{"compound": "tetragonal YCd4SbO4", "space_group": "P4/mmm", "system": "pressurized to 5 GPa", "method": "DFT (PBE)", "remark": "doubtful: the gap is so narrow that the bands may be crossed or inverted", "calculated lowest direct band-gap energy E_dir [eV]": 0.046}
{"compound": "cubic Li2AgSb", "space_group": "F-43m", "method": "PBEsol0", "calculated lowest direct band-gap energy E_dir [eV]": 1.203}
{"compound": "wurtzite MgSe", "space_group": "P63mc", "method": "PBE0@PBE", "calculated lowest direct band-gap energy E_dir [eV]": 4.266, "measured": "MgSe (zinc blende, F-43m): band gap = 4.05 eV (300 K)"}
{"compound": "BaMoSe4", "space_group": "I41/a", "method": "HSE06@PBE", "calculated lowest direct band-gap energy E_dir [eV]": 1.289}
{"compound": "tetragonal Zr3SnO8", "space_group": "I-42m", "method": "GLLB-SC", "calculated lowest direct band-gap energy E_dir [eV]": 6.442}
{"compound": "monoclinic Hf2Zr3O10", "space_group": "C2/m", "method": "revTPSS", "calculated lowest direct band-gap energy E_dir [eV]": 3.652}
{"compound": "cubic Ba2HfZrO6", "space_group": "Fm-3m", "system": "ε_biax = +1% in the (001) plane, all other strains zero", "method": "DFT (PBEsol)", "calculated lowest direct band-gap energy E_dir [eV]": 3.203}
{"compound": "orthorhombic Zn3Se2S", "space_group": "Cmc21", "method": "mBJ", "calculated lowest direct band-gap energy E_dir [eV]": 3.156}